Crystal & Case & Method & Result \\
\hline
hydroxylated α-Al2O3(0001) slab carrying 15.3 bridging OH groups per square nanometre & reaction O-H* + SiHMe3 → O-SiMe3* + H2 (first ligand exchange), 1.37 nm² cell & r²SCAN+rVV10 & H–H separation in the transition state (bond formed in the reaction) 1.12 angstrom; saddle-point distance R(Si···O) of the bond formed in the reaction 1.76 angstrom; TS bond length of the scissile O-H bond 1.13 angstrom; TS bond length of the scissile Si-H bond 2.27 angstrom; saddle-point imaginary-mode frequency (lower bound) 366 cm⁻¹ \\
otherwise adsorbate-free InP(110) surface & reaction H* + H* → H2(g) (recombinative desorption) at two top atoms that face each other across a trough (In-H and P-H), 1.47 nm² cell & r²SCAN+rVV10 & d(H–H) at the TS (bond formed) 1.19 angstrom; TS bond length of the In–H bond that is cleaved 1.96 angstrom; TS bond length of the P–H bond that is cleaved 1.64 angstrom; lower bound on the imaginary mode frequency at the first-order saddle point 1117 cm⁻¹ \\